Computed values

harmonic transition-state theory on rev-vdW-DF2 run on SiH3CH3* → SiH2CH3* + H* on Ni/Si-terminated NiSi(111) with 2.6 preadsorbed PF3 per nm², in-plane cell area 1.16 nm² (remark: this method missed its lab check on clean surfaces' barriers; the layer rearranges into a higher form than its reference, and a lower one may exist) finished: log10 of the backward rate constant in s⁻¹ (300 °C, per site at unit coverages) = -0.7
harmonic transition-state theory on rev-vdW-DF2 run on EtCp release from Al(CH3CH(CH2)CH3)2(EtCp)* to Al(CH3CH(CH2)CH3)2* on RuAl(110) terminated by both Al and Ru, with the EtCp remaining adsorbed as EtCp* (remark: this method missed its lab check on barriers) finished: log10 of the backward rate constant in s⁻¹ (300 °C, per site at unit coverages) = 7.7, log10 of the reaction probability per collision from the gas (300 °C) = 0.0
harmonic transition-state theory on r²SCAN+rVV10//rev-vdW-DF2 run on the reaction Si2H6* → SiH3SiH2* + H* on Ru/Si-terminated CsCl-type RuSi(110) precovered with 6.2 CO per nm², 0.97 nm² cell (remark: the same calculation in rev-vdW-DF2 missed its lab check on clean surfaces' barriers; the saddle has no imaginary mode on a rigid slab) finished: log10 of the backward rate constant in s⁻¹ (300 °C, per site at unit coverages) = 2.2
harmonic transition-state theory on rev-vdW-DF2 run on elementary step *Al(CH3)3 + *RuF5 → *Al(CH3)3F + *RuF4 on the Ru(0001) surface (remark: this method missed its lab check on barriers; a bond is so stretched that an adsorbate may be little more than its pieces; a pose with a barely broken bond is lower; a lower path, on which other bonds change too, may exist; the barrier may be far too high, as the top wasn't joined to the reactant; no saddle, as the path falls straight to the products; further bonds break past the saddle) finished: log10 of the backward rate constant in s⁻¹ (300 °C, per site at unit coverages) = -7.6
harmonic transition-state theory on r²SCAN+rVV10//rev-vdW-DF2 run on dissociation of SiI3N(C(CH3)(NCH3))(CH3)* into Me-amd* and SiI3* on Co/Si-terminated CoSi2(110), Me-amd: N,N'-dimethylacetamidinate (remark: the same calculation in rev-vdW-DF2 missed its lab check on barriers; the saddle is mainly another motion than the bond's breaking; further bonds break past the saddle) finished: log10 of the backward rate constant in s⁻¹ (300 °C, per site at unit coverages) = -11.6, log10 of the reaction probability per collision from the gas (300 °C) = -2.2
harmonic transition-state theory on r²SCAN+rVV10//rev-vdW-DF2 run on Langmuir–Hinshelwood step NH3* + Br* → NH2* + HBr* on the (321) surface of Mo precovered with 6.3 Br per nm², in-plane cell area 1.11 nm² (remark: the same calculation in rev-vdW-DF2 missed its lab check on clean surfaces' barriers) finished: log10 of the backward rate constant in s⁻¹ (300 °C, per site at unit coverages) = 8.0
harmonic transition-state theory on rev-vdW-DF2 run on dissociation of adsorbed O3 into adsorbed O2 and O on O-precovered Rh(111) (9.9 O atoms per nm²), in-plane cell area 1.01 nm² (remark: this method missed its lab check on clean surfaces' barriers; the layer rearranges into a higher form than its reference, and a lower one may exist; the saddle has no imaginary mode on a rigid slab; the search may have missed a lower arrangement of the layer) finished: log10 of the backward rate constant in s⁻¹ (300 °C, per site at unit coverages) = -1.7
harmonic transition-state theory on rev-vdW-DF2 run on splitting of surface-bound NiCl2 into adsorbed NiCl and one chlorine adatom on the silicon-terminated (111) face of NiSi2 precovered with 7.8 hydrogen atoms per square nanometer, in-plane cell area 1.15 nm² (remark: this method missed its lab check on clean surfaces' barriers; an adsorbed state may be short-lived; the layer rearranges into a higher form than its reference, and a lower one may exist) finished: log10 of the backward rate constant in s⁻¹ (300 °C, per site at unit coverages) = 5.6
harmonic transition-state theory on RPBE//rev-vdW-DF2 run on the reaction acac* + H2O2* → Hacac* + OOH* on Pt(111), Hacac: acetylacetone (enol), acac: acetylacetonate finished: log10 of the backward rate constant in s⁻¹ (300 °C, per site at unit coverages) = 13.1
harmonic transition-state theory on RPBE//rev-vdW-DF2 run on Ir(c-CCHCHCHCH)(C2H4)2* → Ir(C2H4)2* + c-CCHCHCHCH* on Ir(100) (remark: a bond is so stretched that an adsorbate may be little more than its pieces) finished: log10 of the backward rate constant in s⁻¹ (300 °C, per site at unit coverages) = 6.4
harmonic transition-state theory on RPBE//rev-vdW-DF2 run on the reaction SiCl3N(CH3)2* → N(CH3)2* + SiCl3* on Si-terminated HfSi(210) (axes b < c < a) (remark: only an estimate, as no saddle converged; further bonds break past the saddle) finished: log10 of the backward rate constant in s⁻¹ (300 °C, per site at unit coverages) = -3.3, log10 of the reaction probability per collision from the gas (300 °C) = -13.0
harmonic transition-state theory on RPBE//rev-vdW-DF2 run on Cl atom transfer from adsorbed Al(CH3)3Cl to the Al-terminated NiAl(100) surface, leaving Al(CH3)3* finished: log10 of the backward rate constant in s⁻¹ (300 °C, per site at unit coverages) = 8.8
harmonic transition-state theory on r²SCAN+rVV10//rev-vdW-DF2 run on elementary step Si2H6* → SiH3SiH2* + H* on NbSi2(10-12) (Si termination) with CH3 pre-adsorbed at 7.8 per nm², in-plane cell area 1.53 nm² (remark: the same calculation in rev-vdW-DF2 missed its lab check on clean surfaces' barriers; the surface itself rearranges; the layer rearranges into a higher form than its reference, and a lower one may exist; may include a further rebuilding of the surface; only an estimate, as no saddle converged) finished: log10 of the backward rate constant in s⁻¹ (300 °C, per site at unit coverages) = 5.6
harmonic transition-state theory on r²SCAN+rVV10//rev-vdW-DF2 run on the reaction SiH2Cl2* → SiH2Cl* + Cl* on Co/Si-terminated CoSi(100) precovered with 3.4 CH2CHCH2 per nm², 1.17 nm² cell (remark: the same calculation in rev-vdW-DF2 missed its lab check on clean surfaces' barriers; the layer rearranges into a higher form than its reference, and a lower one may exist; the saddle has no imaginary mode on a rigid slab; the slab's lower magnetic state isn't used) finished: log10 of the backward rate constant in s⁻¹ (300 °C, per site at unit coverages) = 3.1
harmonic transition-state theory on RPBE//rev-vdW-DF2 run on decomposition of adsorbed Co(CO)2(NO) to adsorbed Co(CO)(NO) and adsorbed CO on Al/Co-terminated CoAl(110) (remark: a ligand is bound by another atom than usual) finished: log10 of the backward rate constant in s⁻¹ (300 °C, per site at unit coverages) = 8.4
harmonic transition-state theory on RPBE//rev-vdW-DF2 run on the reaction WCl5* + Si* → WCl4* + SiCl* on Si-terminated tetragonal WSi2(112) precovered with 14.5 Si per nm², 1.24 nm² cell (remark: the surface itself rearranges; an adsorbed state may be short-lived; the layer rearranges into a lower form than its reference; the barrier may be too high, as the path starts above the reactants' lowest state; the search may have missed a lower arrangement of the layer; the path may rise further; only an estimate, as no saddle converged; further bonds break past the saddle) finished: log10 of the backward rate constant in s⁻¹ (300 °C, per site at unit coverages) = -12.7
harmonic transition-state theory on optB88-vdW//rev-vdW-DF2 run on surface reaction Hf(NH3)I_ads → Hf(NH3)_ads + I_ads on HfN(100), Hf/N termination (remark: the same calculation in rev-vdW-DF2 missed its lab check on barriers; a lower minimum than the products' lies just after the saddle) finished: log10 of the backward rate constant in s⁻¹ (300 °C, per site at unit coverages) = 13.1
harmonic transition-state theory on rev-vdW-DF2 run on Al(CH3)3* → Al(CH3)2* + CH3* on Al/Ir-terminated IrAl(110) with 15.6 Ir/nm² preadsorbed, in-plane cell area 1.02 nm² (remark: this method missed its lab check on clean surfaces' barriers; an adsorbed state may be short-lived; no saddle, as the path falls straight to the products; may be too fast, as any rise to the separated fragments isn't counted; a reactant or product has no intact minimum) finished: log10 of the backward rate constant in s⁻¹ (300 °C, per site at unit coverages) = 9.7
harmonic transition-state theory on rev-vdW-DF2 run on splitting of surface-bound SiH2Cl2 into adsorbed SiHCl2 and one hydrogen adatom on the silicon-terminated (110) face of Mo3Si precovered with 7.4 bromine atoms per square nanometer, in-plane cell area 1.35 nm² (remark: this method missed its lab check on clean surfaces' barriers; an adsorbed state may be short-lived; the saddle has no imaginary mode on a rigid slab; the layer rearranges into a higher form than its reference, and a lower one may exist) finished: log10 of the backward rate constant in s⁻¹ (300 °C, per site at unit coverages) = 11.4
harmonic transition-state theory on optB88-vdW//rev-vdW-DF2 run on the reaction SiH3CH3* → SiH2CH3* + H* on Ni-terminated δ-Ni2Si(100) (axes b < a < c) precovered with 7.6 CH3 per nm², 1.05 nm² cell (remark: the same calculation in rev-vdW-DF2 missed its lab check on clean surfaces' barriers; the surface itself rearranges; the layer rearranges into a higher form than its reference, and a lower one may exist; the search may have missed a lower arrangement of the layer; getting through the layer probably has a higher barrier) finished: log10 of the backward rate constant in s⁻¹ (300 °C, per site at unit coverages) = 8.7
harmonic transition-state theory on r²SCAN+rVV10//rev-vdW-DF2 run on Ir(CO)* dissociation to Ir* + CO* on the Si-terminated (011) surface of IrSi, axes ordered b < a < c, with a precoverage of 15.3 Si per nm², in-plane cell area 1.57 nm² (remark: the same calculation in rev-vdW-DF2 missed its lab check on clean surfaces' barriers; the surface itself rearranges; an adsorbed state may be short-lived; the barrier may be far too high, as the path may not begin at the reactant's lowest pose; the layer is metastable; only an estimate, as no saddle converged) finished: log10 of the backward rate constant in s⁻¹ (300 °C, per site at unit coverages) = 10.7
harmonic transition-state theory on optB88-vdW//rev-vdW-DF2 run on bromine transfer from SiBr3N(CH3)2* to the Sc/Si-terminated ScSi(010) surface (c < a < b axis convention) to give SiBr2N(CH3)2* and Br* (remark: the same calculation in rev-vdW-DF2 missed its lab check on barriers; it probably has a faster way to split; no saddle, as the path falls straight to the products; a reactant or product has no intact minimum; further bonds break past the saddle) finished: log10 of the backward rate constant in s⁻¹ (300 °C, per site at unit coverages) = -9.8
harmonic transition-state theory on rev-vdW-DF2 run on Ta(CH3)3Cl2* + NH2* formation from Ta(CH3)3(NH2)Cl2* on the (10-11) plane of ε-TaN with a terminating N layer (remark: this method missed its lab check on barriers; the barrier may be too low, as DFT didn't follow the whole path) finished: log10 of the backward rate constant in s⁻¹ (300 °C, per site at unit coverages) = -3.4
harmonic transition-state theory on optB88-vdW//rev-vdW-DF2 run on reaction Mo((CH3)3CNH)((CH3)3CN)(NH2)* → Mo((CH3)3CNH2)((CH3)3CN)(NH)* on Mo/N-terminated β-Mo2N(001) (remark: the same calculation in rev-vdW-DF2 missed its lab check on barriers) finished: log10 of the backward rate constant in s⁻¹ (300 °C) = 8.0